Simulation summary

Compound	Space group	System	Functional	Remark	Result
Mg3Y3CuGe2 (10-10) surface	P-62m	18.6 Å film	r2SCAN+D3(BJ)	-	surface energy γ 1.52 J/m2
Sc5As4Se	I4/m	-	BEEF-vdW	doubtful: it includes the strain energy of another functional's geometry	enthalpy of formation -1.42 eV per atom
LaAgCuGe2	I-4m2	-	GGA-PBEsol	-	average DOS within approximately ±0.4 eV of the Fermi level 0.275 states/eV per atom
In3Al3P2As4	P3m1	neutral As antisite on the In site (site 2 of 3), 48-atom cell	HSE	-	computed largest energy gap near the Fermi level 0.722 eV; computed energy gap between occupied and unoccupied states 0.722 eV
Sr2Pt5Ag5	Pmmm	-	mBEEF	-	average DOS within approximately ±0.4 eV of the Fermi level 0.362 states/eV per atom
HfZrGe2O8	Imm2	-	mBJ	-	computed band-gap energy 3.95 eV
Ba2Pd5B4	C2/m	Cl on the B site (9-fold site), 1 in 12	HSE	-	average DOS within approximately ±0.4 eV of the Fermi level 0.187 states/eV per atom
Mg4IrCu	I422	Pb on the Mg site, 1 in 32	BLYP	-	average DOS within approximately ±0.4 eV of the Fermi level 0.301 states/eV per atom
Mg5ZnGa2	P6_3/mmc	Ca on the Mg site (4-fold site), 1 in 30	r²SCAN	-	average DOS within approximately ±0.4 eV of the Fermi level 0.256 states/eV per atom
NbPd3Zn2	P4/mmm	Ta on the Nb site, 1 in 4	r²SCAN	-	energy of substitution 0.05 eV
Cd3HgSe2S2	Amm2	-	r²SCAN	-	hole effective mass (harmonic mean over directions) 0.203 m_0; arithmetic mean of the Voigt and Reuss shear moduli 15.40 GPa; E_Hill 42.32 GPa; mixing enthalpy with respect to Amm2 Cd3HgS4 and Amm2 Cd3HgSe4 5.597 meV atom⁻¹; Poisson's ratio (Voigt–Reuss–Hill average) 0.373; speed of sound (longitudinal, polycrystalline) 3.635 km/s
Ta3Mo5C4N4	Cm	B on the C site (site 3 of 3), 1 in 8	r²SCAN	-	energy of substitution 0.55 eV